Calculations on the (001) CuMgP surface [P4/nmm, No. 129] (18.3 Å thick film) with DFT (PBEsol) yield an E_vac − E_CBM of 2.76 eV.
With WC, we obtain for the (100) surface of HfO2 [P42/nmc] (7.1 Å film) an E_vac − E_CBM of 2.08 eV. Experiment gives HfO2 (phase not stated) an electron affinity of 2.7 eV.
Calculations on the (010) Ag2GeSTe2 surface [Cmc21, No. 36] (3.6 Å thick film) with DFT (r2SCAN) yield an E_vac − E_CBM of 3.77 eV.
Calculations on Te substituting for Se (site 1 of 6) in a sheet of WMo4S4Se6 (1 in 12) with HISS (remark: doubtful) yield an E_vac − E_CBM of 4.14 eV.
Calculations on the (11-20) AlCuSe2 surface [R3m, No. 160] (9.9 Å thick film) with HSEsol (remark: doubtful: this k-mesh is coarse for a metal) yield an E_vac − E_CBM of 4.43 eV.
With mBEEF, we obtain for the (100) surface of Cu2Ge3O8 [C2/m] (14.4 Å film) (remark: not the ground state) an E_vac − E_CBM of 5.85 eV.
With HSE06+D3, we obtain for a 2D sheet of SnZrS3Se [Cm, No. 8] (1 monolayer) (remark: doubtful) an E_vac − E_CBM of 6.00 eV.
Calculations on the (001) surface of Bi2O2S [Pnnm] (9.5 Å film) with HISS yield an E_vac − E_CBM of 3.82 eV.
With DFT (PBEsol), we obtain for the (11-20) RhSrO6I surface [P312, No. 149] (5.2 Å thick film) an E_vac − E_CBM of 4.77 eV.
Calculations on S substituting for Te in a sheet of Zr3Se4Te2 (10% S) with TASK yield an E_vac − E_CBM of 4.68 eV.
Calculations on the (100) surface of Sn2Ge3SeTe4 [Imm2] (8.4 Å film) with HSE12s yield an E_vac − E_CBM of 4.14 eV.
Calculations on the (101) surface of KTlCl4 [I41/a] (12.6 Å film) with DFT (LDA) yield an E_vac − E_CBM of 4.85 eV.
Calculations on a 2D sheet of Pt3SSe2Te3 [Cm, No. 8] (1 monolayer) with rVV10 (remark: doubtful) yield an E_vac − E_CBM of 5.01 eV.
Calculations on a slab model of the (010) surface of GaNaO2 (thickness of about 7 Å, with substitution of the outermost Na by K) with DFT (r2SCAN) yield an E_vac − E_CBM of 2.07 eV.
With DFT (PBEsol), we obtain for the (11-20) surface of BeZn2SeTe2 [P3m1] (6.1 Å film) an E_vac − E_CBM of 3.96 eV.
With rVV10, we obtain for a sheet of SbAsTe3 [Pnma] (1 layer) an E_vac − E_CBM of 4.33 eV.